DFT results

With mBEEF, we obtain for Cd2Mg2ZnSe5 [R3m] (remark: doubtful: it includes the strain energy of another functional's geometry) a ΔEf of -0.97 eV/atom.

Calculations on tetragonal LaO4V with DFT (r2SCAN) yield a ΔEf of -3.29 eV/atom.

With r2SCAN+D3(BJ), we obtain for LiO4Rb2Tc [I-4] a ΔEf of -1.79 eV/atom.

Calculations on LaIrAsO [P4/nmm] with mBEEF yield a ΔEf of -2.08 eV/atom.